DFT results

According to HSE06+D3, monoclinic Mo$_{2}$WS$_{2}$Se$_{4}$ in Cm, monoclinic (-3.6% biaxial strain in the (001) plane) has a theoretical smallest direct gap of 1.918 eV, an energy relative to the unstrained cell of 23.07 meV/atom and a mean in-plane stress, positive in tension of -5.789 GPa.